Calculated properties

Compound, Symmetry, Method, Remark, Result
monoclinic V2CGe, C2/m, HSE06, doubtful: it includes the strain energy of another functional's geometry, formation energy -0.5 eV atom⁻¹
tetragonal RbCsH2Cl4, I422, r2SCAN, -, computed bandgap energy 6.1 eV
orthorhombic CdCu2GeS2Se2, Fmm2, r2SCAN, -, electron effective mass 0.10 m0
cubic RhRuHf2, Fm-3m, r2SCAN, doubtful, Fermi-surface average of vF 4.331 10⁵ m/s